a free-standing (011) film of 7 cation layers cut from non-polar orthorhombic (Pbcn) HfO2, indexed on a 4.9 × 5.7 × 5.2 Å cell, bare by one-shot HSE06 on r²SCAN+rVV10 orbitals and geometries (remark: this method missed its lab check; the k-mesh can miss a band edge) → IE from the bulk valence band edge (two-face mean) 8.72 eV
amorphous In-Ga oxide (In:Ga = 3:1), In atom (bonded to 5 O and 1 H; to 6 O without the defect; 2.25 Å from the defect) at an O vacancy holding one H (charge -1; as H on metal; the missing O was bonded to 3 In and 1 Ga; nearest metals Ga at 1.6 Å, In at 2.3 Å, In at 2.6 Å, In at 3.0 Å and In at 3.6 Å) by LAK on r²SCAN geometries (remark: such values missed their lab check, which had only other elements; a learned potential made the glass; it may ionize in a larger cell; metals trap two of the electrons, and in HSE06 such forms are almost never as stable as charge +1) → C_Q(¹¹⁵In) -291 MHz
the gas-phase ion-pair formation e⁻ + SnMeBr → SnMe⁺ + Br⁻ + e⁻ by PBE0-D3(BJ)//ωB97X-D3(BJ) (remark: not checked against measurements) → thermochemical onset at 0 K 6.98 eV
gas-phase reaction Sn(OtBu)4 + HF → SnF(OtBu)3 + tBuOH by transition-state theory on r²SCAN-D4//PBE0-D3(BJ) (remark: not checked against measurements; the saddle lies below the separated products; the reactants first form a complex; the barrier from the reactants' complex may be much higher) → log10(k_obs/s⁻¹) under pseudo-first-order conditions, 100 Pa co-reactant, 200 °C 6.5, log10(k_obs/s⁻¹) under pseudo-first-order conditions, 100 Pa co-reactant, 300 °C 5.9, log10(k_obs/s⁻¹) under pseudo-first-order conditions, 100 Pa co-reactant, 400 °C 5.4